First-principles data

NaCaRhH$_{6}$ (F$\bar{4}$3m, #216) was studied in r2SCAN meta-GGA, where its energy separation ΔE to the next valence band equals 0.00 eV.

Within r²SCAN+rVV10, Ag2GeTe3 (Cc) is found to have an energy separation ΔE to the next valence band of 0.02 eV.

Within r2SCAN meta-GGA, Ag$_{2}$MgGeS$_{4}$ (Pmn2$_{1}$, #31) is found to have an energy separation ΔE to the next valence band of 0.02 eV.

C$_{10}$H$_{11}$N$_{3}$O$_{4}$ (P$\bar{1}$, #2) was studied in r²SCAN+rVV10, where its energy separation ΔE to the next valence band equals 0.11 eV.

BaZrN$_{2}$ (I$\bar{4}$2d, #122) was studied in r2SCAN meta-GGA, where its energy separation ΔE to the next valence band equals 0.00 eV.

Within r²SCAN+rVV10, Rb$_{2}$CdSnCl$_{6}$ (R$\bar{3}$, #148) is found to have an energy separation ΔE to the next valence band of 1.74 eV.

Within r²SCAN+rVV10, ZrI$_{2}$Cl (Amm2, #38) is found to have an energy separation ΔE to the next valence band of 2.55 eV.

Within r²SCAN+rVV10, GeOF$_{2}$ (Pnna, #52) is found to have an energy separation ΔE to the next valence band of 0.00 eV.

Li2InAlTe4 (I-4) was studied in r²SCAN+rVV10, where its energy separation ΔE to the next valence band equals 0.05 eV.

Within r²SCAN+rVV10, C$_{10}$H$_{8}$CdCl$_{2}$N$_{2}$ (C2/c, #15) is found to have an energy separation ΔE to the next valence band of 0.00 eV.

Within r²SCAN+rVV10, KPHSe$_{3}$ (C2/m, #12) is found to have an energy separation ΔE to the next valence band of 0.23 eV.

Li2Sr4Si4ON8 (P4/mnc) was studied in r2SCAN meta-GGA, where its energy separation ΔE to the next valence band equals 0.00 eV.